Within r2SCAN ΔSCF on HSE06 geometries, a Si atom (bonded to 1 N at 1.83 Å and 3 Si at 2.36 to 2.45 Å; bonded to the added N; 1.9 Å into the Si from the interface) at a Si dangling bond (backed by three Si, a model of the Pb1 centre) with N in place of the Si (charge 0; 1.2 Å into the Si from the interface) in a stack of Si(001) with an overlayer of SiO$_{2}$ (remark: atoms' shifts narrowly missed their lab check; one small model of the interface; the frozen core made Si's shifts 12% too large in test molecules) is found to have a Si 2p core-level shift (CLS) referenced to the same atom in the defect-free cell of 0.96 eV.